[HSE06] 4H-SiC, magnesium on the silicon site adjacent to magnesium on the silicon site, on two quasi-cubic Si lattice sites, total spin moment 2 μB in the -2 charge state and 1 μB in the -3 charge state (remark: the spin is unsure; the pair isn't bound at some charges; such energies were too low in their lab check): Eem for electron capture at q = -2 (vertical, if radiative) = 1.35 eV, vertical photoionisation energy for electron release from charge state -3 = 1.95 eV, photon energy of vertical emission on hole capture at charge -3, if radiative = 1.19 eV, vertical excitation energy from the VBM to the defect level, initial charge state -2 = 1.79 eV
[PBEsol (partly with r2SCAN force constants) + T-matrix] monoclinic HfO2 (space group #14), niobium on the hafnium site, charge state +1 (remark: not checked against measurements; the defect's scattering is probably a little low; a charged defect's resonance can depend on the cell's size; the host's anharmonic force constants fit less well than usual): lowest frequency of resonant phonon scattering, identified from phase shifts, sharp or broad = 6.3 THz
[r²SCAN] amorphous InGaZnO_x (In/Ga/Zn molar ratio 1/3/6), Ga atom (bonded to 4 O; 3.59 Å from the defect) at an O vacancy with one H 3.7 Å away (charge -1; as H on metal; the missing O was bonded to 1 Ga and 3 Zn; the metals nearest to the vacant site are Ga at 1.3 Å, Ga at 1.7 Å, Zn at 2.3 Å, Zn at 3.3 Å and Zn at 3.4 Å) (remark: not checked against measurements; a learned potential made the glass; metals trap two of the electrons, and in HSE06 such forms are almost never as stable as charge +1; without the cell's charged background, about 0.2 eV higher per unit of positive charge; with the core hole its sign may differ): initial-state Ga 1s binding energy relative to the average for gallium in the defect-free film = -0.24 eV, initial-state chemical shift of the Ga 1s XPS binding energy from the same atom's defect-free value = -0.15 eV
[PBEsol on HSE06 geometries] orthorhombic Hf0.5Zr0.5O2(100) on amorphous SiO2, O vacancy with added N (charge +3; spin moment 2 μB; 0.1 Å into the orthorhombic Hf0.5Zr0.5O2 from the interface; nearest its centre are N at 0.0 Å, O at 1.2 Å and Hf at 2.2 Å) in a stack (remark: atoms' shifts narrowly missed their lab check; one small model of the interface; the alloy is an ordered stand-in; includes a wider rearrangement of the stack; atoms move off their sites): defect-induced O 1s BE shift in the initial-state approximation (one atom, 3.3 Å from the defect center) = 0.62 eV, defect-induced O 1s BE shift in the initial-state approximation (one atom, 3.4 Å from the defect center) = 0.69 eV, defect-induced Si 2p BE shift in the initial-state approximation (one atom, 3.4 Å from the defect center) = 0.89 eV, defect-induced Si 2p BE shift in the initial-state approximation (one atom, 3.5 Å from the defect center) = 0.47 eV